{"compound": "Al2TeSe", "space_group": "R3m", "method": "PBE+D3(BJ)", "lowest optical phonon at the zone centre (negative if imaginary) [cm⁻¹]": 54.44}
{"compound": "GeSiO4", "space_group": "Cmmm", "system": "(001) biaxial strain, ε = +0.8%", "method": "SevenNet-l3i5 (machine-learned potential)", "lowest optical phonon at the zone centre (negative if imaginary) [cm⁻¹]": 193.9}
{"compound": "YTiO3", "space_group": "Pm-3m", "method": "DFT-PBE", "lowest optical phonon at the zone centre (negative if imaginary) [cm⁻¹]": -119.5}
{"compound": "ZnSnN2", "space_group": "R-3m", "system": "on the lattice of ZnGeN2", "method": "DFT-PBEsol", "lowest optical phonon at the zone centre (negative if imaginary) [cm⁻¹]": 151.9}
{"compound": "CdCo2O3", "space_group": "Cm", "method": "CHGNet 0.3.0 (machine-learned potential)", "lowest optical phonon at the zone centre (negative if imaginary) [cm⁻¹]": 47.05}
{"compound": "Ga5N4As", "space_group": "R3m", "method": "GFN1-xTB (tight binding)", "lowest optical phonon at the zone centre (negative if imaginary) [cm⁻¹]": 35.62}
{"compound": "niobium disulfide", "system": "2D slab", "method": "DFT-PBE", "lowest optical phonon at the zone centre (negative if imaginary) [cm⁻¹]": 203.9}
{"compound": "manganese telluride", "space_group": "P63/mmc", "method": "optB88-vdW", "remark": "doubtful: it relaxed to a cell whose proportions differ from the given one's by over 8%", "lowest optical phonon at the zone centre (negative if imaginary) [cm⁻¹]": 105.7}